DFT results

r²SCAN predicts that the (0001) surface of C40 TiSi2 [P6222] (ending in TiSi2 over TiSi2) has a surface relaxation Δz of the outer Ti atoms (relative to the slab center, outward positive) of 0.02 Å and a surface relaxation Δz of the outer Si atoms (relative to the slab center, outward positive) of -0.05 Å.